DFT results

* C6Br4O6Ru2 (C2/m, #12): rVV10 (remark: doubtful) hole eff. mass (directional harmonic avg.) 5.435 m_0
* Ti2FeS4 (F-43m, #216): PBEsol electronic density of states near the Fermi level (within about 0.4 eV) 0.877 states/eV per atom, maximum local spin moment 2.431 μB
* Ca4MgTe5 (R-3m): PET-OMat-S+D3(BJ) (machine-learned potential) enthalpy of formation -1.51 eV per atom
* NiPdPtFe (I-4m2, #119): PBEsol orbital part of the moment on the most strongly magnetic element 0.081 μB
* Y2SeO6 (I-42m, #121), -1% (110) biaxial strain: r²SCAN electron effective mass 0.74 m_0
* C6H8Cl2N2Ni (P2/c, #13), under an applied pressure of 3 GPa: r2SCAN+rVV10 unit-cell parameter a 6.448 Å, b-axis lattice constant 9.932 Å, c-axis lattice parameter 6.333 Å, mass per unit volume 2.184 g/cm3, mean nearest-neighbour distance 1.252 Å, d_min(Cl–first shell) 2.166 Å
* ErCuGe (P63/mmc): PET-OMat-S (machine-learned potential) enthalpy of formation -0.68 eV per atom
* GaAl5P5As (Pmm2, #25): SevenNet-l3i5 (machine-learned potential) G_Hill 39.73 GPa, Hill Young's modulus EH 102.6 GPa, polycrystalline Poisson's ratio ν (Hill average) 0.291, theoretical Vickers hardness (Hv, empirical model) 5.999 GPa, longitudinal sound velocity vl (polycrystalline) 6.892 km s⁻¹, transverse wave speed cT in a polycrystalline solid 3.742 km s⁻¹
* NiRbF6 (R-3m, #166), cell parameters taken from RbPdF6: PBEsol calculated band gap 0.00 eV
* SnGeC10 (P3m1, #156): HSE06 calculated band gap 0.00 eV
* Zn3Mn2Zr (P4/mmm, #123): rVV10+SOC magnetization M 0.00 μ_B/atom
* Zn2Si2P3Sb (C2): PBEsol ⟨d⟩ from the P site to its 4 NNs 2.322 Å
* Ir2CoNiAl4 (P4/mmm): PBEsol reflectivity at 589 nm 46.42 %, n at 589 nm 2.689, extinction coefficient k at 589 nm 2.543, n at 193 nm 2.436, extinction coefficient k at 193 nm 1.953
* BeRbSb (P63/mmc, #194): PET-OMAD-S (machine-learned potential) bulk modulus K 32 GPa
* Pt3ZrSr2Sb4 (P-4m2, #115), +1.2% (001) biaxial strain: r2SCAN+rVV10 electronic density of states near the Fermi level (within about 0.2 eV) 0.415 states/eV per atom
* C6H8Al2O4 (P-1): PET-OMat-S+D3(BJ) (machine-learned potential) cell volume per atom 9.5 Å³/atom
* Co16NiFe (C2/m, #12): MACE-MPA-0 (machine-learned potential) (remark: without LO-TO splitting) maximum zone-center phonon frequency (no LO-TO splitting) 240 1/cm
* NbMoS4 (Amm2, #38): rVV10 electronic density of states near the Fermi level (within about 0.4 eV) 0.394 states/eV per atom
* Sr3NiN2O (P4/mmm), +1.5% biaxial strain in the (001) plane, other dimensions held: r²SCAN magnetization M 0.00 μ_B/atom
* KScHfTiO6 (F-43m): PBEsol electron effective mass 0.69 m_0
* TaTiVO6 (P42nm, #102): WC calculated band gap 0.00 eV
* scheelite-type LuVO4 (I41/a): PBEsol enthalpy of formation -3.05 eV per atom
* PbCs2F2Br4 (C2/m, #12): SevenNet-0+D3(BJ) (machine-learned potential) (remark: doubtful: it relaxed to a cell whose proportions differ from the given one's by over 8%) enthalpy of formation -1.72 eV per atom
* lanthanum orthoniobate (I41/amd, #141): SevenNet-l3i5+D3(BJ) (machine-learned potential) elastic stiffness coefficient c44 27.81 GPa, polycrystalline Poisson's ratio ν (Hill average) 0.367, longitudinal sound velocity vl (polycrystalline) 5.600 km s⁻¹, transverse wave speed cT in a polycrystalline solid 2.564 km s⁻¹, θD from elastic constants 337.4 K